DFT results

compound & space group & system & theory & remark & result \\
\hline
monoclinic HfHgS$_{2}$ & #10 & - & vdW-DF3-opt2 & - & formation energy -1.2 eV/atom \\
hexagonal AlAcSr & #194 & (10-13) surface plane & DFT (r2SCAN) & - & work function 2.8 eV \\
LiYF4 & I41/a & (112) surface & DFT (r2SCAN) & about 0.5 eV more on a face of like energy & semilocal electron affinity 0.61 eV; semilocal ionisation energy 9.49 eV \\
triclinic Al$_{12}$Fe$_{7}$ & #2 & (101) surface plane & DFT (r2SCAN) & - & surface energy 1.8 J/m2 \\
Bi8In4Nb3TcO28 & P1 & (010) surface & DFT (r2SCAN) & perhaps lowered by a distortion & surface energy 0.8 J/m2 \\
triclinic Ba$_{16}$Te$_{7}$SeO$_{40}$ & #2 & - & r²SCANh & - & formation energy -2.2 eV/atom \\
tetragonal Nb$_{2}$TaO$_{6}$ & #136 & - & DFT (PBEsol) & - & formation energy -2.6 eV/atom \\
monoclinic Ti$_{4}$ZrN$_{6}$ & #12 & - & DFT (r2SCAN) & - & net magnetic moment 0.0 μB/atom \\
orthorhombic Sn$_{4}$In$_{2}$NiLu$_{2}$ & #65 & - & DFT (r2SCAN) & - & shear modulus 41 GPa; Young's modulus 102 GPa \\
triclinic RuSn$_{3}$Zn$_{4}$P$_{16}$O$_{48}$ & #1 & - & DFT (r2SCAN) & - & shear modulus 23 GPa; Young's modulus 59 GPa \\
hexagonal Ti$_{3}$Mg$_{2}$O$_{8}$ & #186 & Mg interstitial & the study of a defect (r²SCAN, against HSE06's band edges, with one trapped carrier's self-interaction removed) & - & defect's formation energy in mid-gap, under the growth that favours it -2.19 eV; interstitial's formation energy in mid-gap, from its element -4.55 eV \\
cubic NbTl$_{3}$Te$_{4}$ & #217 & - & HSE06 with spin-orbit coupling & - & calculated band gap 1.6 eV \\